Calculated properties

wurtzite AlN alloyed with B at 16.7% of cation sites, where B-containing and B-free basal cation planes alternate, stress-free, Al40B8N48 cell, single domain
functional: HSE06 hybrid DFT
remark: not checked against measurements
piezoelectric stress constant e33: 1.59 C/m²
piezoelectric stress constant e31: -0.46 C/m²
piezoelectric stress constant e15: -0.24 C/m²
piezoelectric modulus e31,f of a laterally clamped film: -0.92 C/m²